Calculations on C16H8F6O6S2 (space group No. 2) with DFT (LDA) (remark: doubtful) yield a harmonic mean of the directional hole effective masses of 3.569 m0.